{"compound": "KBaP", "space_group": "F-43m", "system": "+2.4% biaxial strain in the (110) plane", "method": "PET-MAD-S 1.6 (machine-learned potential)", "elastic strain energy [meV atom⁻¹]": 5.569, "mean biaxial stress (tension positive) [GPa]": 1.002}
{"compound": "rhombohedral ordered Ga0.6Al0.4P0.2Sb0.8", "space_group": "R3m, no. 160", "system": "-2.4% uniaxial strain along [11-20]", "method": "MACE-MPA-0 (machine-learned potential)", "elastic strain energy [meV atom⁻¹]": 3.630, "axial stress under uniaxial loading (tensile positive) [GPa]": -1.714}
{"compound": "orthorhombic Ni5Al6", "space_group": "Immm, no. 71", "system": "-1% biaxial strain in the (001) plane", "method": "PET-OMat-S (machine-learned potential)", "elastic strain energy [meV atom⁻¹]": 2.280, "mean biaxial stress (tension positive) [GPa]": -2.941}
{"compound": "high quartz (SiO2)", "system": "+0.8% uniaxial strain along [0001]", "method": "DFT-LDA", "elastic strain energy [meV atom⁻¹]": 0.238, "axial stress under uniaxial loading (tensile positive) [GPa]": 0.788}
{"compound": "MgAu2Ga", "space_group": "Fm-3m", "system": "+2.4% biaxial strain in the (001) plane, other dimensions held", "method": "mBEEF", "remark": "doubtful", "elastic strain energy [meV atom⁻¹]": 13.79}
{"compound": "orthorhombic Ta4Au", "space_group": "Fmmm, no. 69", "system": "+0.8% biaxial strain in the (001) plane", "method": "MACE-MPA-0 (machine-learned potential)", "elastic strain energy [meV atom⁻¹]": 1.681, "mean biaxial stress (tension positive) [GPa]": 1.835}
{"compound": "tetragonal Ta3Cu5", "space_group": "P4/mmm, no. 123", "system": "+1.6% biaxial strain in the (001) plane", "method": "GGA-PBEsol", "remark": "doubtful", "elastic strain energy [meV atom⁻¹]": 4.073}
{"compound": "tetragonal Zr2Si", "space_group": "I4/mcm, no. 140", "system": "-0.75% uniaxial strain along [001]", "method": "MACE-MPA-0 (machine-learned potential)", "elastic strain energy [meV atom⁻¹]": 0.543, "axial stress under uniaxial loading (tensile positive) [GPa]": -1.199}
{"compound": "trigonal CdZn2O3", "space_group": "P3m1, no. 156", "system": "+2.25% biaxial strain in the (10-10) plane", "method": "MACE-MPA-0 (machine-learned potential)", "elastic strain energy [meV atom⁻¹]": 6.902, "mean biaxial stress (tension positive) [GPa]": 3.585}
{"compound": "monoclinic C4H9PO4S", "space_group": "Pc, no. 7", "system": "+2% uniaxial strain along [001]", "method": "MACE-MPA-0+D3(BJ) (machine-learned potential)", "elastic strain energy [meV atom⁻¹]": 0.190, "axial stress under uniaxial loading (tensile positive) [GPa]": 0.286}
{"compound": "monoclinic AgGaSe2O8", "space_group": "C2/m, no. 12", "system": "+1.2% uniaxial strain along [001]", "method": "MACE-MPA-0 (machine-learned potential)", "elastic strain energy [meV atom⁻¹]": 0.246, "axial stress under uniaxial loading (tensile positive) [GPa]": 0.427}
{"compound": "TaTiNb5Pd", "space_group": "Immm", "system": "+1.2% uniaxial strain along [100]", "method": "PET-MAD-S 1.6 (machine-learned potential)", "elastic strain energy [meV atom⁻¹]": 0.743, "axial stress under uniaxial loading (tensile positive) [GPa]": 1.137}
{"compound": "monoclinic ordered Ge2.5Si1.5C3", "space_group": "Cm, no. 8", "system": "-1% biaxial strain in the (001) plane", "method": "PET-OMat-S (machine-learned potential)", "elastic strain energy [meV atom⁻¹]": 2.489, "mean biaxial stress (tension positive) [GPa]": -3.068}
{"compound": "MnNi2As", "space_group": "P4/mmm", "system": "-0.8% biaxial strain in the (001) plane", "method": "r2SCAN meta-GGA", "remark": "doubtful", "elastic strain energy [meV atom⁻¹]": 0.809, "mean biaxial stress (tension positive) [GPa]": -1.470}
{"compound": "Sn2GeSi", "space_group": "R-3m", "system": "+2.4% biaxial strain in the (11-20) plane, other dimensions held", "method": "r2SCAN meta-GGA", "remark": "doubtful", "elastic strain energy [meV atom⁻¹]": 12.20}
{"compound": "L12 TiAl3", "system": "-2% uniaxial strain along [110]", "method": "EAM (force field)", "elastic strain energy [meV atom⁻¹]": 3.641, "axial stress under uniaxial loading (tensile positive) [GPa]": -3.647}